crystal; space group; case; method; remark; highest zone-center phonon frequency [cm-1]
In3SbTe2; Immm; at 0.5 GPa; PET-OMat-S (machine-learned potential); without LO-TO splitting; 111
monoclinic HgGa₂PbBr₄; C2/m; -; DFT (PBEsol); without LO-TO splitting; 132
CdSnPAs; I212121; -1% biaxial strain in the (100) plane; DFT (PBEsol); without LO-TO splitting; 321
Sn8PbSi; I-4; -; PET-OMAD-S (machine-learned potential); without LO-TO splitting; 303
SrMgAl2; R3m; -; SevenNet-l3i5 (machine-learned potential); without LO-TO splitting; 316
orthorhombic La₂InGa₃Al₄; Amm2; [001] axis strained uniaxially by +0.8%; DFT (r2SCAN); without LO-TO splitting; 285
rhombohedral VRuCoSi₃; R3m; +2% (0001) biaxial strain; DFT (PBEsol); without LO-TO splitting; 343
hexagonal NiSn; P6₃/mmc; lattice fixed to that of IrSn; DFT (PBEsol); without LO-TO splitting; 162